We ran r²SCAN on YRu2GeSi [I4mm] (+3% biaxial strain in the (001) plane) (remark: doubtful: the average over energy may be far from the value at the Fermi level itself, and can even change the other way) and found that its density of states N(E) averaged over approximately EF ± 0.2 eV is 0.427 states/eV per atom.
When Rh2Ni4In2BC [I4/mmm] is calculated with HISS, the theoretical band gap is 0.0 eV.
When Mo₃Si₄Ge₂ [#5] is calculated with MACE-MPA-0 (machine-learned potential), the formation energy is -0.3 eV/atom.
When Sn₂CdMgP₂As₂ [#1] is calculated with HSEsol, the softest optical mode frequency at q = 0 (negative if unstable) is 62.14 1/cm.
When ZnBeSTe [#160] ([0001] axis strained uniaxially by +0.8%) is calculated with HSE06, the theoretical Eg (direct) is 1.718 eV.
Experimentally, unstrained Bi2SiO5 (orthorhombic, Cmc21) has a static permittivity of 30. When orthorhombic Bi₂SiO₅ [#36] (biaxially strained by -1.5% in the (100) plane) is calculated with r²SCAN, the static εr is 35.
We ran HSE06 on RbCsP₂F₈ [#5] (at the lattice parameters of CsRbAs₂F₈) and found that its theoretical Eg (direct) is 6.243 eV.
We ran LDA on VRb₂F₄ [#139] (biaxially strained by -0.5% in the (001) plane) and found that its max. atomic spin moment ms is 2.578 μB.
Experiment gives ZnCu2SiS4 (wurtz-stannite, Pmn21) a smallest direct gap of 3.32 eV (300 K). We ran ωB97X on wurtzite-kesterite ZnCu₂SiS₄ and found that its theoretical Eg (direct) is 7.878 eV.
We ran r²SCAN on VTiGe [#139] ([100] axis strained uniaxially by -0.5%) and found that its volume per atom is 15 Å³ per atom.
We ran GGA-PBEsol on InCu₂Mg₃ [#123] (biaxially strained by -1.5% in the (001) plane) (remark: doubtful: the k-mesh, or the interpolation on it, may be too coarse) and found that its energy difference ΔE with respect to the unstrained lattice is 3.081 meV/atom and its average of the two in-plane principal stresses (tension taken as positive) is -2.039 GPa.
When Al4GaN5 [Immm] (-2.4% biaxial strain in the (001) plane) is calculated with GGA-PBEsol, the energy difference ΔE with respect to the unstrained lattice is 20.88 meV/atom and the average of the two in-plane principal stresses (tension taken as positive) is -17.04 GPa.
When β-MoB (biaxially strained by +0.8% in the (001) plane) is calculated with GGA-PBEsol, the softest optical mode frequency at q = 0 (negative if unstable) is 193.6 1/cm.
When Pb₂RbCsCl₆ [#31] (at the lattice parameters of CsRbPb₂Br₆) is calculated with DSH, the theoretical Eg (direct) is 5.985 eV.
When AlMoTaTi [#47] is calculated with PET-MAD-S 1.6 (machine-learned potential), the volume per atom is 16 Å³ per atom.
We ran r²SCAN on In₇P₂As₂Sb₃ [#160] ([0001] axis strained uniaxially by +2.4%) and found that its volume per atom is 31 Å³ per atom.